Computed values

wurtzite AlN in P63mc, Li on Al's site, charge -1, spin 1/2, about C3v symmetry, nucleus: Al with 4 N at 1.82 to 1.92 Å, 3.77 Å from the atom with the most spin, mean of 6 alike
functional: r2SCAN on HSE06 geometries
quadrupole coupling eQVzz/h of ²⁷Al: -6.66 MHz
net spin on the atom (in its Voronoi cell): -0.001 electrons

alpha-Al$_2$O$_3$ in R$\bar{3}$c, rhombohedral, Ca substitutional on Al next to a vacancy on the O sublattice, charge +2, spin 1/2, about C1 symmetry, nucleus: Al with 6 O at 1.85 to 1.95 Å, 1.94 Å from the atom with the most spin
functional: HSE06 hybrid DFT
quadrupole coupling eQVzz/h of ²⁷Al: 5.17 MHz
field-gradient asymmetry η: 0.64
net spin on the atom (in its Voronoi cell): -0.005 electrons
net s spin on the atom (in its PAW sphere): -0.002 electrons
net p spin on the atom (in its PAW sphere): -0.004 electrons
net d spin on the atom (in its PAW sphere): -0.001 electrons